Calculated properties

| compound | symmetry | method | result |
|---|---|---|---|
| Zr$_4$Pd$_3$PtIn$_8$ | I4/mmm, no. 139 | DFT-r2SCAN | density ρ 9.471 g/cm³; average nearest-neighbor distance 2.894 Å; cell parameter a 6.493 Å; lattice parameter c 14.95 Å; mean separation ⟨d⟩ between palladium and its 8 closest neighbors 2.823 Å; mean separation ⟨d⟩ between platinum and its 8 closest neighbors 2.823 Å |
| Ca$_2$Mn$_2$CuNiAs$_4$ | I2$_1$2$_1$2$_1$, no. 24 | DFT-r2SCAN | density ρ 5.530 g/cm³; average nearest-neighbor distance 2.606 Å; cell parameter a 6.019 Å; b 6.196 Å; lattice parameter c 19.71 Å; mean separation ⟨d⟩ between copper and its 4 closest neighbors 2.456 Å |
| W$_4$IrRh$_3$Ni$_{16}$ | P$\bar{4}$3m, no. 215 | DFT-r2SCAN | density ρ 12.94 g/cm³; average nearest-neighbor distance 2.442 Å; cell parameter a 6.536 Å; mean separation ⟨d⟩ between rhodium and its 16 closest neighbors 2.740 Å; mean separation ⟨d⟩ between iridium and its 16 closest neighbors 2.739 Å |
| ordered Ta$_{2.5}$Nb$_{0.5}$Si$_2$ | P4/m, no. 83 | DFT-r2SCAN | density ρ 11.74 g/cm³; average nearest-neighbor distance 2.532 Å; cell parameter a 6.691 Å; lattice parameter c 3.505 Å; mean separation ⟨d⟩ between niobium and its 4 closest neighbors 2.627 Å; mean separation ⟨d⟩ between tantalum and its 4 closest neighbors 2.632 Å |
| KAuSeS | I4/m, no. 87 | DFT-HSE06 | density ρ 5.316 g/cm³; average nearest-neighbor distance 2.660 Å; cell parameter a 10.98 Å; lattice parameter c 7.189 Å; mean separation ⟨d⟩ between selenium and its 2 closest neighbors 2.478 Å; mean separation ⟨d⟩ between sulfur and its 2 closest neighbors 2.355 Å |
| SnWSe$_4$ | P2/m, no. 10 | r2SCAN+rVV10 | density ρ 7.092 g/cm³; average nearest-neighbor distance 2.565 Å; mean separation ⟨d⟩ between tin and its 6 closest neighbors 2.757 Å; mean separation ⟨d⟩ between tungsten and its 6 closest neighbors 2.545 Å |
| In2Sb2TeS5 | Cm | r2SCAN+D3(BJ) | density ρ 5.030 g/cm³; average nearest-neighbor distance 2.627 Å; cell parameter a 19.68 Å; b 3.873 Å; lattice parameter c 6.960 Å; interaxial angle β in the conventional cell 108.7 degrees |
| ErRuAuSn | I$\bar{4}$m2, no. 119 | DFT-PBEsol | density ρ 12.97 g/cm³; average nearest-neighbor distance 2.902 Å; mean separation ⟨d⟩ between gold and its 8 closest neighbors 2.902 Å; mean separation ⟨d⟩ between ruthenium and its 8 closest neighbors 2.902 Å |
| ordered Mg$_{0.5}$Zn$_{0.5}$FePd$_6$ | I4/mmm, no. 139 | DFT-PBEsol | density ρ 10.78 g/cm³; average nearest-neighbor distance 2.685 Å; cell parameter a 5.446 Å; lattice parameter c 15.36 Å; mean separation ⟨d⟩ between magnesium and its 12 closest neighbors 2.748 Å; mean separation ⟨d⟩ between zinc and its 12 closest neighbors 2.736 Å |
| SrPdGa4 | Cmcm | DFT-r2SCAN | density ρ 6.681 g/cm³; average nearest-neighbor distance 2.676 Å; cell parameter a 4.340 Å; b 16.02 Å; lattice parameter c 6.762 Å; mean nearest-neighbour (NN) separation for gallium 2.639 Å |
| ordered Mg$_{0.25}$Hg$_{0.25}$Zn$_{0.25}$Cd$_{0.25}$S | Pm, no. 6 | DFT-HSE06 | density ρ 4.705 g/cm³; average nearest-neighbor distance 2.443 Å; cell parameter a 7.035 Å; b 4.039 Å; lattice parameter c 13.41 Å; interaxial angle β in the conventional cell 100.3 degrees |
| Fe$_2$Co$_5$Pd$_5$ | C2/m, no. 12 | DFT-PBEsol | density ρ 10.37 g/cm³; average nearest-neighbor distance 2.523 Å; cell parameter a 11.23 Å; b 3.611 Å; lattice parameter c 8.272 Å; interaxial angle β in the conventional cell 116.4 degrees |
| CuAgRhI$_6$ | R3, no. 146 | r2SCAN+D3(BJ) | density ρ 6.218 g/cm³; average nearest-neighbor distance 2.724 Å; cell parameter a 7.033 Å; lattice parameter c 19.37 Å; mean separation ⟨d⟩ between copper and its 6 closest neighbors 2.805 Å; mean separation ⟨d⟩ between silver and its 6 closest neighbors 2.964 Å |
| Co3Ni3In2 | Fmmm | DFT-PBEsol | density ρ 9.635 g/cm³; average nearest-neighbor distance 2.577 Å; cell parameter a 7.274 Å; b 7.302 Å; lattice parameter c 7.561 Å; mean separation ⟨d⟩ between nickel and its 12 closest neighbors 2.609 Å |
| NaLa2TlSeS3 | Pm | DFT-PBEsol | density ρ 5.124 g/cm³; average nearest-neighbor distance 2.926 Å; cell parameter a 7.357 Å; b 4.257 Å; lattice parameter c 7.418 Å; interaxial angle β in the conventional cell 108.4 degrees |
| Ca$_2$ScSbO$_6$ | Fm$\bar{3}$m, no. 225 | DFT-HSE06 | density ρ 4.486 g/cm³; average nearest-neighbor distance 2.132 Å; cell parameter a 7.978 Å; mean separation ⟨d⟩ between calcium and its 12 closest neighbors 2.821 Å |